Simulation summary

| formula | symmetry | system | functional | result |
|---|---|---|---|---|
| Mg₂Cd₃S₃Se₂ | No. 160 | (0001)-plane biaxial strain: +1.5% | OFR2 | E_strained − E_unstrained 2.464 meV atom⁻¹; ⟨σ∥⟩ (tension positive) 1.354 GPa |
| δ′-NbN | No. 194 | uniaxial strain ε = -0.8% along [0001] | SevenNet-l3i5 (machine-learned potential) | E_strained − E_unstrained 0.831 meV atom⁻¹; σ (uniaxial, tension positive) -2.915 GPa |
| Pb₂SeTe | No. 25 | uniaxial strain ε = +2.4% along [010] | PBEsol | E_strained − E_unstrained 6.234 meV atom⁻¹; σ (uniaxial, tension positive) 2.547 GPa |
| Ruddlesden-Popper Ba₂SnO₄ | - | uniaxial strain ε = +4.5% along [100] | PET-MAD-S 1.6 (machine-learned potential) | E_strained − E_unstrained 14.79 meV atom⁻¹; σ (uniaxial, tension positive) 6.035 GPa |
| B2PSb | R3m | +1% uniaxial strain along [0001] | r2SCAN | E_strained − E_unstrained 1.419 meV atom⁻¹; σ (uniaxial, tension positive) 3.122 GPa |
| CuPt4 | I4/m | -1.6% biaxial strain in the (001) plane | MEAM (force field) | E_strained − E_unstrained 4.898 meV atom⁻¹; ⟨σ∥⟩ (tension positive) -3.463 GPa |
| Sr₄SnTe₅ | No. 139 | uniaxial strain ε = +1.5% along [001] | MACE-MPA-0 (machine-learned potential) | E_strained − E_unstrained 2.034 meV atom⁻¹; σ (uniaxial, tension positive) 1.145 GPa |
| MgCdO₂ | No. 166 | (0001)-plane biaxial strain: +2% | rev-vdW-DF2 | E_strained − E_unstrained 7.004 meV atom⁻¹; ⟨σ∥⟩ (tension positive) 4.986 GPa |